Crystal & Symmetry & Theory & Remark & Energy of mixing from WSSe and WTeSe in the Pm structure [meV/atom] \\
\hline
W$_4$Te$_3$SSe$_4$ & Pm & r2SCAN & doubtful: it includes the strain energy of another functional's geometry & -2.854 \\
W$_4$TeS$_3$Se$_4$ & Pm & r2SCAN & doubtful: it includes the strain energy of another functional's geometry & 0.761 \\